{"formula": "Nb1 O4 Sc1", "sg": "Cmmm", "case": "+3.6% shear strain between [100] and [001]", "xc": "AM05", "m_e* [m₀]": 0.82}